## Zn₃CdAs₄P₄ (P1, #1)
hybrid DFT (HSE06) results
Zn–neighbour distance averaged over the 4 closest atoms: 2.525 Å

## Cd₂BeZnS₃Se (Pm, #6)
DFT (r2SCAN) results
Zn–neighbour distance averaged over the 4 closest atoms: 2.359 Å
Be–neighbour distance averaged over the 4 closest atoms: 2.227 Å

## MgZnCdSeTe₂ (C2, #5)
DFT (r2SCAN) results
Zn–neighbour distance averaged over the 4 closest atoms: 2.609 Å
Cd–neighbour distance averaged over the 4 closest atoms: 2.790 Å

## CdMgZn₃S₂Te₃ (Cm, #8)
DFT (r2SCAN) results
Zn–neighbour distance averaged over the 4 closest atoms: 2.565 Å
Mg–neighbour distance averaged over the 4 closest atoms: 2.569 Å